Calculated properties

| crystal | symmetry | method | density of states effective mass for electrons [mₑ] | N$_c$ at 300 K [cm⁻³] | energy of the next conduction band above the lowest one [eV] | hole mass [mₑ] | DOS effective mass m*$_{DOS}$ (holes) [mₑ] | valence-band effective DOS at 300 K [cm⁻³] |
|---|---|---|---|---|---|---|---|---|
| Tl$_3$AgTe$_2$ | P2$_1$/c | r2SCAN+rVV10 | 0.20 | 2.2e+18 | 0.38 | 0.68 | 1.3 | 3.7e+19 |